DFT results

GaMo2N in P-6m2; DFT (r2SCAN); bulk modulus B0 249 GPa
CuZrSi in Pnma; DFT (r2SCAN); bulk modulus B0 156 GPa
GaBe2Th3Si4 in P-3m1; DFT (r2SCAN); bulk modulus B0 108 GPa
TlGd2CuO4 in P-3m1; r2SCAN+U+rVV10; bulk modulus B0 105 GPa
VAgO4 in P-1; r2SCAN+U; bulk modulus B0 106 GPa
Ir3Co16 in P-3m1; DFT (r2SCAN); bulk modulus B0 231 GPa
Zr12Sn2TcSiO32 in P1; DFT (r2SCAN); bulk modulus B0 187 GPa
Cd6Cs4S9 in P-1; DFT (r2SCAN); bulk modulus B0 22 GPa
Ir3RhP2 in I4_1md; DFT (r2SCAN); bulk modulus B0 288 GPa
Al6Ru2Ni3 in Immm; DFT (r2SCAN); bulk modulus B0 169 GPa
Mg2CdBe2Te5 in P21; r2SCAN+rVV10; bulk modulus B0 47 GPa
MoB2O6 in P-1; DFT (r2SCAN); bulk modulus B0 10 GPa
HfNi4Cu in F-43m; DFT (r2SCAN); bulk modulus B0 202 GPa
Cs2KLuH6 in Fm-3m; DFT (r2SCAN); bulk modulus B0 18 GPa
niobium monoxide in Pm-3m; DFT (r2SCAN); bulk modulus B0 260 GPa
Ga3AsTe3 in R3m; r2SCAN+rVV10; bulk modulus B0 44 GPa